First-principles data

1. ordered Ge₀.₅Si₀.₅SSe (P1), P1-ordered, unlike-pair fraction 67%: LDA energy relative to the C2 order with 67% unlike pairs 0.516 meV/atom
2. SnGe₂O₆ (P1), P1-ordered, unlike-pair fraction 67%: PBEsol (remark: doubtful: it includes the strain energy of another functional's geometry) energy relative to the C2 order with 67% unlike pairs -0.133 meV/atom
3. SeS₂ (C2), P1-ordered, unlike-pair fraction 33%: PET-OMAD-S+D3(BJ) (machine-learned potential) (remark: doubtful: it relaxed to a cell whose proportions differ from the given one's by over 8%) energy relative to the C2 order with 67% unlike pairs -11.97 meV/atom